First-principles data

formula  functional  remark  bond dissociation energy at 0 K [eV]
gas-phase bond fission of InCl2(OCH2CF3) yielding InCl(OCH2CF3) + Cl  ωB97M-V//ωB97X-D3(BJ)  not checked against measurements  3.79
gas-phase dissociation GaMe(OMe) → GaMe + OCH3  r2SCAN-D4//ωB97X-D3(BJ)  not checked against measurements  2.36